## lead tin selenide Pb$_{5}$SnSe$_{6}$ in P$\bar{3}$m1, #164
DFT-r2SCAN results
mean atomic volume: 29.1 A^3/atom

## AuHf3N in Pm-3m
OFR2 results
formation energy per atom: -1.04 eV per atom

## ordered In$_{0.25}$Ga$_{0.75}$TlSe$_{2}$ in P3m1, #156, +1% equibiaxial strain in (0001), other strain components zero
r2SCAN+D3(BJ) results
energy difference ΔE with respect to the unstrained lattice: 1.447 meV/atom
average in-plane stress (σ$_{xx}$ + σ$_{yy}$)/2 (tensile > 0): 0.871 GPa

## V$_{4}$Mo$_{3}$Ni intermetallic in P4/mmm, #123
PET-OMat-S (machine-learned potential) results
formation energy per atom: -0.09 eV per atom

## Pb4SSe3 in R-3m, on the lattice of Ba4SSe3
MS-PBEl results
theoretical minimum direct band gap: 1.069 eV

## yttrium nickel zinc germanide Y$_{2}$Ni$_{3}$ZnGe$_{4}$ in P$\bar{4}$m2, #115, pressure: 12 GPa
DFT-r2SCAN results
near-Fermi-level density of states (DOS, window half-width ≈ 0.2 eV): 0.308 states/eV per atom

## Au$_{4}$Ga intermetallic in I$\bar{4}$2m, #121
PET-OMat-S (machine-learned potential) results
remark: without LO-TO splitting
maximum zone-center phonon frequency (no LO-TO splitting): 208 1/cm

## MnRu$_{2}$Co$_{3}$ intermetallic in C2/m, #12, at the lattice parameters of MnFe$_{2}$Co$_{3}$
DFT-r2SCAN results
total magnetic moment per atom: 1.83 μB/atom

## VMoSi3C5 in P3m1, on the lattice of TaMoSi3C5
r2SCAN+rVV10 results
near-Fermi-level density of states (DOS, window half-width ≈ 0.2 eV): 0.298 states/eV per atom

## CrCoCuSn in P4/nmm
DFT-r2SCAN results
remark: doubtful: it includes the strain energy of another functional's geometry
formation energy per atom: 0.11 eV per atom

## MgBe$_{4}$SSe$_{4}$ in R3m, #160
PET-OMat-S (machine-learned potential) results
elastic stiffness constant C$_{44}$: 25.90 GPa
Poisson's ratio (Voigt–Reuss–Hill average): 0.268
v$_{L}$ (polycrystal): 5.629 km s⁻¹
polycrystalline transverse sound velocity: 3.170 km s⁻¹
Debye temperature from elastic constants: 397.4 K

## tin lead cadmium selenide Sn$_{4}$PbCdSe$_{6}$ in C2/m, #12
DFT-r2SCAN results
mean distance d$_{avg}$ of the 6 nearest atoms from the Cd site: 2.892 angstrom